Computed values

At the DFT (r2SCAN) level, LaB<sub>2</sub>C<sub>2</sub> (P4/mbm) shows a net spin moment of 0.00 μB/atom.

According to r2SCAN+U, KMnCl4 (R-3) has a net spin moment of 0.67 μB/atom.

At the DFT (r2SCAN) level, Li<sub>2</sub>AlRhS<sub>4</sub> (P2/c) shows a net spin moment of 0.00 μB/atom.

At the r2SCAN+rVV10 level, LiAgPdI<sub>6</sub> (R3) shows a net spin moment of 0.00 μB/atom.

At the DFT (r2SCAN) level, TiMnFeAl (F-43m) shows a net spin moment of 1.02 μB/atom.

At the r2SCANh level, Li4TiSe4 (I-42m) shows a net spin moment of 0.00 μB/atom.

At the r2SCAN+U level, FePO<sub>4</sub> (I-4) shows a net spin moment of 0.00 μB/atom.

At the DFT (r2SCAN) level, Mg3Be2Zr2N6 (R-3m) shows a net spin moment of 0.00 μB/atom.